Q³ α-cristobalite SiO2(101) surface (4.9 SiOH nm⁻²), loss peak (mostly the antisymmetric deformation of CH3 bonded to Si) in the infrared difference spectrum (after less before, reacting groups only, field normal to the surface, 20 cm-1 line width) of the step O-SiMe3* + Al2Me6 → O-Al2Me5* + SiMe4 (earlier: SiMe3(NMe2) binds at O-H and loses NMe2 as HNMe2), 1.6 nm² cell
functional: r²SCAN+rVV10
remark: not checked against measurements; the product may have lower forms
IR intensity loss per cell (equivalent single line of the same peak height): 8.3 km/mol